Simulation summary

compound & space group & case & method & remark & result \\
\hline
cubic AlCo & Pm-3m & P$_{\mathrm{i}}$ defect, another low-energy configuration, P with 3 Co and 2 Al neighbors and 1.03 Å from the closest Co site of the perfect crystal, host Co pushed off-site & r2SCAN & run without spin, though r2SCAN would give the crystal moments & vibrational energy ħω of P in the fixed host (lowest of three modes) 38 meV; vibrational energy ħω of P in the fixed host (middle of three modes) 47 meV; vibrational energy ħω of P in the fixed host (highest of three modes) 72 meV \\
cubic AlMo$_{3}$ & Pm-3n & P interstitial migration, highest-energy transition state of 3D migration, P with 6 Mo and 1 Al neighbors, host Mo off-site & r2SCAN & - & vibrational energy ħω of P in the fixed host (lower of two modes across the path) 39 meV; vibrational energy ħω of P in the fixed host (higher of two modes across the path) 76 meV \\